Computed values

Q: What does r²SCAN ΔSCF on r²SCAN+rVV10 geometries give for an N atom (bonded to 2 C and Si, and to Co of the surface; one of 2 alike) of intact adsorbed SiMe2(NMe2)2 on clean Co(0001) (coverage 1.19 per nm²) (remark: not checked against measurements; the hole is probably overscreened in this small cell)?
A: The core-level N 1s binding-energy shift (relative to N bonded to 2 C and Si in gaseous SiMe2(NMe2)2, after adding the adsorbate-free surface's work function) is 0.91 eV and the final-state (screening) part of the N 1s shift (relative to N bonded to 2 C and Si in gaseous SiMe2(NMe2)2, after adding the adsorbate-free surface's work function) is -2.24 eV.

Q: What does r²SCAN ΔSCF on r²SCAN+rVV10 geometries give for an N atom (bonded to H and 2 C, and to Mo of the surface; donating an H bond to O) of intact adsorbed HNMe2 on Mo(110) with one threefold-site O atom per two top-layer Mo atoms (2×1 periodicity) (coverage 0.89 per nm²) (remark: not checked against measurements)?
A: The core-level N 1s binding-energy shift (relative to N bonded to H and 2 C in gaseous HNMe2, after adding the adsorbate-free surface's work function) is 0.17 eV, the initial-state part of the N 1s shift (relative to N bonded to H and 2 C in gaseous HNMe2, after adding the adsorbate-free surface's work function) is 3.02 eV and the final-state (screening) part of the N 1s shift (relative to N bonded to H and 2 C in gaseous HNMe2, after adding the adsorbate-free surface's work function) is -2.85 eV.

Q: What does PBEsol ΔSCF on r²SCAN geometries give for Ti_Si in beta-N₄Si₃ (space group No. 176) (charge 0, atom: N with 3 Si at 1.75 Å, 3.0 Å from the defect) (remark: such values missed their lab check)?
A: The core-level N 1s binding-energy shift (relative to the same site in the perfect crystal) is 0.15 eV and the core-level N 1s binding-energy shift (relative to the mean over N's sites in the perfect crystal) is 0.24 eV.

Q: What does r²SCAN ΔSCF give for N on O's site next to a vacancy of O in Si2N2O (space group Cmc21) (charge +1, atom: N with 2 Si at 1.61 Å, part of the defect) (remark: such values missed their lab check)?
A: The core-level N 1s binding-energy shift (relative to the perfect crystal) is -2.11 eV, the initial-state part of the N 1s shift (relative to the perfect crystal) is -1.78 eV and the final-state (screening) part of the N 1s shift (relative to the perfect crystal) is -0.33 eV.

Task: estimate the r²SCAN ΔSCF result for an N atom (bonded to 5 Ti at 2.06 to 2.15 Å; 2.4 Å from the defect's centre; in the electrode's outer plane against the amorphous HfO2) at Al on Hf's site (2.4 Å into the amorphous HfO2 from the electrode's outer plane) in a stack of amorphous HfO2 and amorphous SiO2 between TiN(001) electrodes with 1.7 more O per nm² (remark: atoms' shifts narrowly missed their lab check; one small model of the interface; includes a wider rearrangement of the stack).
Answer: core-level N 1s binding-energy shift (relative to the same atom without the defect) -0.12 eV

Q: What does r²SCAN ΔSCF on HSE06 geometries give for an N atom (bonded to 2 Si at 1.61 to 1.64 Å with an angle of 142°; 2.7 Å from the defect's centre; 3.5 Å into the amorphous Si3N4 from the interface at the Ga face (0001) of GaN) at an N vacancy (charge 0; spin moment 1 μB; 5.1 Å into the amorphous Si3N4 from the interface at the Ga face (0001) of GaN) in a stack of polar-oriented GaN with Si₃N₄ overlayers (remark: atoms' shifts narrowly missed their lab check; one small model of the interface; the mean of any spin-split line; includes a wider rearrangement of the stack; atoms move off their sites; includes this model's interface dipole)?
A: The core-level N 1s binding-energy shift (relative to the mean line inside the GaN without the defect) is -1.82 eV.

Q: What does PBEsol ΔSCF on HSE06 geometries give for an N atom (bonded to 1 N at 1.61 Å and 2 Si at 1.69 to 1.78 Å; 0.0 Å from the defect's centre; 3.5 Å into the amorphous Si3N4 from the interface at the metal face (0001) of Al0.25Ga0.75N) at an N dangling bond (backed by two Si) (charge +1; 3.5 Å into the amorphous Si3N4 from the interface at the metal face (0001) of Al0.25Ga0.75N) in a stack of polar-oriented Al₀.₂₅Ga₀.₇₅N with Si₃N₄ overlayers (remark: atoms' shifts narrowly missed their lab check; one small model of the interface; includes this model's interface dipole)?
A: The core-level N 1s binding-energy shift (relative to the mean line inside the Al0.25Ga0.75N without the defect) is 1.33 eV, the initial-state part of the N 1s shift (relative to the mean line inside the Al0.25Ga0.75N without the defect) is 1.14 eV and the final-state (screening) part of the N 1s shift (relative to the mean line inside the Al0.25Ga0.75N without the defect) is 0.19 eV.

Q: What does r²SCAN ΔSCF give for the F_O-N_O associate in ordered Hf₀.₅Zr₀.₅O₂ (space group No. 7) (polar orthorhombic phase, Hf and Zr in alternate (001) planes, charge +2, on the O site with 2 Hf at 2.04 to 2.13 Å and 1 Zr at 2.17 Å and the O site with 2 Zr at 2.04 to 2.16 Å and 1 Hf at 2.13 Å, atom: N with 1 O at 1.55 Å, 2 Zr at 2.16 to 2.17 Å and 1 Hf at 2.30 Å, part of the defect) (remark: such values missed their lab check)?
A: The core-level N 1s binding-energy shift (relative to N on O's site at charge -1) is 2.98 eV, the initial-state part of the N 1s shift (relative to N on O's site at charge -1) is 2.69 eV and the final-state (screening) part of the N 1s shift (relative to N on O's site at charge -1) is 0.29 eV.

Q: What does r²SCAN ΔSCF on r²SCAN+rVV10 geometries give for an N atom (bonded to 2 C and Si, and to Hf of the surface) of intact adsorbed SiMe2(NMe2)2 on OH-terminated amorphous HfO₂ (6.7 OH nm⁻²) (coverage 0.84 per nm²) (remark: not checked against measurements; one small patch, and a learned potential made the glass)?
A: The core-level N 1s binding-energy shift (relative to N bonded to 2 C and Si in gaseous SiMe2(NMe2)2) is -0.34 eV, the initial-state part of the N 1s shift (relative to N bonded to 2 C and Si in gaseous SiMe2(NMe2)2) is 1.06 eV and the final-state (screening) part of the N 1s shift (relative to N bonded to 2 C and Si in gaseous SiMe2(NMe2)2) is -1.40 eV.

Q: What does HSE06 ΔSCF on r²SCAN+rVV10 geometries give for an N atom (bonded to 2 C and Zr, and to Zn of the surface) of intact adsorbed ZrCp(NMe2)3 on bare a-InGaZnO₄ surface (coverage 0.86 per nm²) (remark: not checked against measurements; one small patch, and a learned potential made the glass; at best metastable, as a reacted form is lower)?
A: The core-level N 1s binding-energy shift (relative to N bonded to 2 C and Zr in gaseous ZrCp(NMe2)3) is 1.70 eV.

Task: estimate the PBEsol ΔSCF on r²SCAN+rVV10 geometries result for an N atom (in C6H19HfN4; bonded to 2 C and Hf; one of 2 alike) of the adsorbed product of the step O-Hf(NEtMe)3* + N2H4 → O-Hf(NEtMe)2(NHNH2)* + HNEtMe (earlier: Hf(NEtMe)4 binds at O-H and loses NEtMe as HNEtMe) on α-cristobalite SiO₂(101) with 4.9 Q³ silanols/nm² (coverage 0.61 per nm²) (remark: not checked against measurements; the product may have lower forms).
Answer: core-level N 1s binding-energy shift (relative to N bonded to 2 C and Hf in gaseous Hf(NEtMe)4) 0.24 eV

Q: What does PBEsol ΔSCF on r²SCAN geometries give for an N atom (bonded to 5 Ti at 2.00 to 2.15 Å; 2.1 Å from the defect's centre; 1.1 Å into the electrode from the electrode's outer plane that the polarization points towards) (the higher in binding energy of 2 such) at a Ti vacancy (in the electrode's outer plane that the polarization points towards) in a stack of o-Hf₀.₅Zr₀.₅O₂ layer with TiN(111) contacts on both sides and a surplus of 5.6 O atoms per nm² (remark: atoms' shifts narrowly missed their lab check; one small model of the interface; the oxide has a head-to-head domain wall)?
A: The core-level N 1s binding-energy shift (relative to the same atom without the defect) is -0.65 eV, the initial-state part of the N 1s shift (relative to the same atom without the defect) is -0.56 eV and the final-state (screening) part of the N 1s shift (relative to the same atom without the defect) is -0.09 eV.

Q: What does HSE06 ΔSCF on r²SCAN+rVV10 geometries give for an N atom (in C2H6N; bonded to 2 C, and to Si of the surface) of the adsorbed product of the step Si-H* + HfCp(NMe2)3 → Si-NMe2* + HfH(C5H5)(NMe2)2 on dimerized Si(100) (2×1) with a monolayer of H, one on each dimer atom (coverage 0.85 per nm²) (remark: not checked against measurements; the product may have lower forms)?
A: The core-level N 1s binding-energy shift (relative to N bonded to 2 C and Hf in gaseous HfCp(NMe2)3) is -0.15 eV.

Task: estimate the r²SCAN ΔSCF on r²SCAN+rVV10 geometries result for an N atom (bonded to 2 C and Zr, and to Al of the surface; one of 3 alike) of intact adsorbed Zr(NMe2)4 on bare alpha-Al₂O₃ (0001) (coverage 0.73 per nm²) (remark: not checked against measurements).
Answer: core-level N 1s binding-energy shift (relative to N bonded to 2 C and Zr in gaseous Zr(NMe2)4) 0.79 eV, initial-state part of the N 1s shift (relative to N bonded to 2 C and Zr in gaseous Zr(NMe2)4) 1.41 eV and final-state (screening) part of the N 1s shift (relative to N bonded to 2 C and Zr in gaseous Zr(NMe2)4) -0.62 eV

Task: estimate the RPBE ΔSCF on r²SCAN+rVV10 geometries result for an N atom (bonded to 2 C and Si, and to Si of the surface; one of 2 alike) of intact adsorbed SiH(NMe2)3 on uncovered (111) face of CoSi₂ with a terminal silicon–cobalt–silicon trilayer (coverage 0.91 per nm²) (remark: not checked against measurements; at best metastable, as a reacted form is lower; the hole is probably overscreened in this small cell).
Answer: core-level N 1s binding-energy shift (relative to N bonded to 2 C and Si in gaseous SiH(NMe2)3, after adding the adsorbate-free surface's work function) 1.51 eV

Task: estimate the r²SCAN ΔSCF on r²SCAN+rVV10 geometries result for an N atom (in C6H18HfN3; bonded to 2 C and Hf, and to La of the surface) of the adsorbed product of the step Hf(NMe2)4 → Hf(NMe2)3* + NMe2* on bare hexagonal La2O3(0001) (coverage 0.83 per nm²) (remark: not checked against measurements; the product may have lower forms; a little less sure, as it converged slowly).
Answer: core-level N 1s binding-energy shift (relative to N bonded to 2 C and Hf in gaseous Hf(NMe2)4) -0.88 eV and final-state (screening) part of the N 1s shift (relative to N bonded to 2 C and Hf in gaseous Hf(NMe2)4) -0.98 eV